DFT results

Within DFT-PBE, neutral antisite tellurium on the selenium sublattice (6-fold site) in a sheet of ordered Sc2Se1.5Te1.5 (20-atom simulation cell) is found to have a thickness t measured between outermost atomic centres of 7.064 angstrom, an average outward relaxation of the first-neighbor shell around the defect of 0.094 angstrom and a largest displacement of a host atom of 0.135 angstrom.

A neutral Sb-on-Ge antisite in a sheet of Ge2Sb2Se5 (36-atom cell) was studied in DFT-r2SCAN, where its thickness t measured between outermost atomic centres equals 13.47 angstrom, its average outward relaxation of the first-neighbor shell around the defect equals 0.057 angstrom and its largest displacement of a host atom equals 0.157 angstrom.

A neutral Nb vacancy in a sheet of NbS2 (36-atom cell) was studied in DFT-PBE, where its thickness t measured between outermost atomic centres equals 3.172 angstrom, its average outward relaxation of the first-neighbor shell around the defect equals 0.010 angstrom and its largest displacement of a host atom equals 0.304 angstrom.

Within DFT-r2SCAN, a neutral antimony vacancy (site 2 of 3) in a sheet of Sb3GaSe4Te2 (20-atom simulation cell) is found to have a thickness t measured between outermost atomic centres of 6.999 angstrom, an average outward relaxation of the first-neighbor shell around the defect of -0.214 angstrom and a largest displacement of a host atom of 0.803 angstrom.

Within DFT-PBEsol, a neutral germanium vacancy in a sheet of GeSe (germanium selenide) (36-atom simulation cell) is found to have a thickness t measured between outermost atomic centres of 2.813 angstrom, an average outward relaxation of the first-neighbor shell around the defect of 0.100 angstrom and a largest displacement of a host atom of 0.162 angstrom.

Within DFT-PBEsol, a substitutional bismuth impurity at the molybdenum site in a sheet of MoTe2 (molybdenum ditelluride) (dopant: Bi, 8.33%) is found to have a thickness t measured between outermost atomic centres of 4.236 angstrom, a ⟨d_NN⟩ (dopant site, 8-fold coordination) of 3.091 angstrom and a per-atom area change ΔA/A_0 of 2.620 %.

A neutral Y-on-I antisite in a sheet of YCI (24-atom cell) was studied in DFT-PBEsol, where its thickness t measured between outermost atomic centres equals 7.418 angstrom, its average outward relaxation of the first-neighbor shell around the defect equals 0.049 angstrom and its largest displacement of a host atom equals 0.252 angstrom.

A substitutional chlorine impurity at the sulfur site (site 1 of 5) in a sheet of Sn4TiS10 (dopant: Cl, 5%) was studied in DFT-PBEsol, where its thickness t measured between outermost atomic centres equals 3.058 angstrom, its ⟨d_NN⟩ (dopant site, 3-fold coordination) equals 2.665 angstrom and its per-atom area change ΔA/A_0 equals 1.076 %.